{"compound": "WAcN3", "space_group": "R3c", "method": "DFT-HSE06", "volume per atom [A^3/atom]": 13.4}
{"compound": "ZrSrTeO6", "space_group": "P312", "method": "DFT-r2SCAN", "net spin moment [μ_B/atom]": 0.00}
{"compound": "RhIrGa2", "space_group": "P4/mmm", "method": "DFT-r2SCAN", "E_f [eV atom⁻¹]": -0.57}
{"compound": "TlZr2O", "space_group": "P-3m1", "method": "DFT-r2SCAN", "computed energy band gap [eV]": 0.00}
{"compound": "NiNbB", "space_group": "Cmcm", "system": "H_{i} defect", "method": "DFT-r2SCAN", "Eb of one added H atom [eV]": 0.23, "excess volume of the cell with one added H atom over the pristine cell [Å3]": 1.6, "difference in total cell magnetic moment (with minus without one interstitial H atom) [μB]": 0.00}
{"compound": "Ba3Ge2Si2Te", "space_group": "I-42m", "method": "r²SCAN+rVV10", "E_f [eV atom⁻¹]": -0.90}
{"compound": "AlCoW6Ta2", "space_group": "Cmmm", "system": "element: Al", "method": "DFT-r2SCAN", "surface energy γ of the lowest-energy face in its most stable termination [J/m²]": 1.78, "work function of the most stable termination of the lowest-energy surface [eV]": 4.43, "Al fraction of the lowest-energy surface in top view [%]": 75}
{"compound": "TcBi3BaNa2O13", "space_group": "R3", "method": "DFT-HSE06", "computed smallest direct gap [eV]": 2.16, "computed fundamental gap including spin–orbit effects [eV]": 2.09}
{"compound": "AlZn2AgS4(101)", "space_group": "I-42m", "system": "slab: large", "method": "the study of adsorption in HSE06+D4 (starting from r²SCAN's structures)", "ΔE_ads(CO) at the HSE06-D4 level [eV]": -0.61}
{"compound": "Ba3O8", "space_group": "Pmmm", "method": "DFT-r2SCAN", "computed smallest direct gap [eV]": 0.52}
{"compound": "SnBe4SrO7", "space_group": "P6_3mc", "method": "r²SCAN+rVV10", "bulk modulus B0 [GPa]": 200}
{"compound": "Cd3S3HCl", "space_group": "C2/c", "method": "r²SCAN+rVV10", "volume per atom [A^3/atom]": 23.5}